Computed values

[r2SCAN] Mg2RhIr2Zn5 (P4/mbm): reflectance (450 nm) = 43 %, reflectance (550 nm) = 45 %, reflectance (633 nm) = 45 %, reflectance (650 nm) = 46 %